Calculated properties

HSE06 on r2SCAN geometries run on non-crystalline Ga-Zn oxide of metal composition Ga:Zn = 5:1, O atom (neighbours Ga at 1.84 Å (which has 4 O), Zn at 2.04 Å (3 O), Zn at 2.06 Å (4 O), Zn at 2.10 Å (5 O); 2.65 Å from the defect) at an O vacancy (charge 0; the missing O was bonded to 1 Ga and 2 Zn; nearest metals Ga at 1.5 Å, Zn at 1.6 Å, Zn at 2.5 Å, Ga at 3.2 Å and Ga at 3.5 Å) (remark: such values missed their lab check; a learned potential made the glass) finished: ¹⁷O C_Q = -4.51 MHz, asymmetry parameter η of the electric field gradient tensor = 0.12
binary-encounter-Bethe (BEB) theory on G0W0 levels//ωB97X-D3(BJ) run on gaseous dmae, name: 2-dimethylaminoethoxyl radical (remark: this method missed its lab check) finished: maximum total electron-impact ionization cross section = 15.6 Å²
HSE06 on r2SCAN+rVV10 geometries run on Pbca HfO2 with 12.5% La on the cation sublattice, charge-compensating vacancies on 3.12% of O sites and plane-by-plane dopant filling of adjacent cation planes perpendicular to the polar phase's b axis, Hf28La4O62 cell at its equilibrium lattice parameters (remark: not checked against measurements) finished: calculated electronic band gap (counting any defect levels) = 4.90 eV
r2SCAN+rVV10 run on a-Si2N2O (1.7 NH2 nm⁻², 3.4 OH nm⁻², 3.4 NH nm⁻²), etch step (*NH)(*O)Si(OH)2 + H2O(g) → (*NH)Si(OH)3 + *OH (H2O breaking the Si-O back bond; once the site has reacted with 1 H2O), Si site with initial Si-O bond lengths of 1.62, 1.63 and 1.66 Å and Si-N of 1.71 Å, cleavage of the 1.66 Å bond, 1.18 nm² surface cell (remark: this method missed its lab check on barriers; its edge-sharing tetrahedra may be unusually reactive; one patch of a glass that a learned potential made; one site of one small amorphous model; the surface is metastable, as it has a lower form) finished: reaction barrier measured from the adsorbed initial state = 2.04 eV, transition-state energy minus the sum of the isolated reactant energies = 1.29 eV, activation energy of the reverse reaction = 1.17 eV, effective barrier (largest energy rise from an earlier to a later state along the pathway) = 2.04 eV